[r2SCAN+SOC] ordered Ba₀.₅Ca₀.₅N₆ in #6 (remark: doubtful: the cell and its end members may not have kept one structure): mixing energy relative to BaN₆ and CaN₆ in the P21/m structure = 21.20 meV/atom
[DFT (PBEsol)] KNa₂Au₃As₂ in #166: bulk modulus B = 34 GPa
[HSE06 hybrid DFT] Mn₃FeNi₂ in #123 (remark: doubtful: it relaxed to a cell whose proportions differ from the given one's by over 8%): density of states N(E) averaged over approximately E_F ± 0.4 eV = 0.262 states/eV per atom, spin polarisation in the vicinity of the Fermi level = -3.27 %, largest atomic spin magnetic moment = 4.028 μ_B
[PET-MAD-S 1.6 (machine-learned potential)] ZrTiSn in P4/nmm: V/N = 21.2 A^3/atom